Simulation summary

PET-MAD-S 1.6 (machine-learned potential) gives NbTaC2 (R-3m) (+2.25% (0001) biaxial strain) a strain energy of 12.04 meV/atom and an average in-plane stress (σ_xx + σ_yy)/2 (tensile > 0) of 8.021 GPa.
GFN1-xTB (tight binding) predicts that In5GaAl2N8 (Cm) (-2.4% biaxial strain in the (001) plane) has a strain energy of 7.734 meV/atom and an average in-plane stress (σ_xx + σ_yy)/2 (tensile > 0) of -3.410 GPa.
PET-MAD-S 1.6 (machine-learned potential) gives 2H-aluminium nitride (+2% axial strain along [0001] at fixed cross-section) a strain energy of 4.652 meV/atom and a uniaxial stress (tension positive) of 7.102 GPa.
GGA-PBE gives GaLuPAs (Pmm2) (-0.8% (010) biaxial strain) a strain energy of 1.077 meV/atom and an average in-plane stress (σ_xx + σ_yy)/2 (tensile > 0) of -0.797 GPa.
PET-MAD-S 1.6 (machine-learned potential) gives AgCuGa2Se4 (I-4) (+2% biaxial strain in the (001) plane, other dimensions held) a strain energy of 7.123 meV/atom and an average in-plane stress (σ_xx + σ_yy)/2 (tensile > 0) of 2.341 GPa.
rigid-ion Morse (force field) predicts that GeZrO4 (P21/m) (+1% axial strain in the [010] direction) (remark: doubtful: it relaxed to a cell whose proportions differ from the given one's by over 8%) has a strain energy of 0.858 meV/atom and a uniaxial stress (tension positive) of 2.378 GPa.
MACE-MPA-0 (machine-learned potential) predicts that Cr2Nb3N5 (C2/m) (+1.2% (100) biaxial strain) has a strain energy of 2.871 meV/atom and an average in-plane stress (σ_xx + σ_yy)/2 (tensile > 0) of 3.638 GPa.
MACE-MPA-0 (machine-learned potential) predicts that Sn2Si5Ge (P3m1) (-1% uniaxial strain along [11-20]) has a strain energy of 0.677 meV/atom and a uniaxial stress (tension positive) of -0.880 GPa.
GGA-PBEsol predicts that Cu2InAlO4 (C2/m) (+1% biaxial strain in the (010) plane) has a strain energy of 2.461 meV/atom and an average in-plane stress (σ_xx + σ_yy)/2 (tensile > 0) of 3.513 GPa.
optB88-vdW predicts that HfTiCl8 (P2) (+1.5% uniaxial strain along [001]) has a strain energy of 0.334 meV/atom and a uniaxial stress (tension positive) of 0.261 GPa.
GFN1-xTB (tight binding) predicts that SnSi2 (I-4m2) (+1.6% biaxial strain in (110), no Poisson relaxation) has a strain energy of 6.336 meV/atom and an average in-plane stress (σ_xx + σ_yy)/2 (tensile > 0) of 2.434 GPa.
PET-OMat-S (machine-learned potential) gives calcio-olivine (calcium orthosilicate) (+1% (100) biaxial strain) a strain energy of 1.442 meV/atom and an average in-plane stress (σ_xx + σ_yy)/2 (tensile > 0) of 1.635 GPa.
WC predicts that TlSe-type GaInSe2 (+1.5% (110) biaxial strain) has a strain energy of 2.199 meV/atom and an average in-plane stress (σ_xx + σ_yy)/2 (tensile > 0) of 1.049 GPa.
PBE+U predicts that cubic strontium titanium trioxide (-1.6% axial strain in the [111] direction) has a strain energy of 2.934 meV/atom and a uniaxial stress (tension positive) of -4.681 GPa.
GGA-PBEsol predicts that Cd2AsBr (P3m1) (-0.5% (0001) biaxial strain) has a strain energy of 0.567 meV/atom and an average in-plane stress (σ_xx + σ_yy)/2 (tensile > 0) of -0.464 GPa.
PBE+D3(BJ) predicts that YBiTe3 (R3m) (+1.6% biaxial strain in the (0001) plane) has a strain energy of 3.395 meV/atom and an average in-plane stress (σ_xx + σ_yy)/2 (tensile > 0) of 1.014 GPa.